{"formula": "Ru₅GaAl₄", "sg": "P4/mmm", "xc": "r2SCAN", "remark": "metallic, and in good metals electrons carry most of the heat", "bulk-to-shear modulus ratio": 1.94, "longitudinal elastic wave velocity (vl) [km/s]": 6.65, "sound velocity vT (shear mode) [km/s]": 3.68, "mean acoustic wave velocity [km/s]": 4.10, "Debye temperature (ΘD) [K]": 515, "minimum lattice thermal conductivity [W m⁻¹ K⁻¹]": 1.4}
{"formula": "AgCrTiS₄", "sg": "I2₁2₁2₁", "xc": "r2SCAN", "largest sphere-integrated spin magnetisation [μ_B]": 2.77}
{"formula": "Ba₂Mg₄Zn₃Al", "sg": "P-4m2", "xc": "r2SCAN", "ħω_p [eV]": 3.41, "√⟨v_F²⟩ [×10⁵ m/s]": 4.60, "resistivity–mean free path product (ρλ) [×10⁻¹⁶ Ω m²]": 21.5, "min. plasma freq. [eV]": 2.13, "Drude plasma energy (maximum over directions) [eV]": 3.90, "figure of merit ρλ along the optimal transport axis [×10⁻¹⁶ Ω m²]": 16.8}
{"formula": "Y₃Rh₂PtSn₃", "sg": "P-62m", "xc": "r2SCAN", "D(EF) [per eV per atom]": 0.50}